Computed values

LaPd2Pb (Pmma) by r2SCAN => calculated energy gap 0.00 eV